Calculated properties

Within r2SCAN+rVV10, CsSnS3 in P-1 is found to have a B0 of 19 GPa.